Simulation summary

CdInPSe [R3m] by GAM => formation energy -0.28 eV per atom
ordered Cd0.5Zn0.5SnTe2 [C2/m] by HSE06 => formation energy -0.29 eV per atom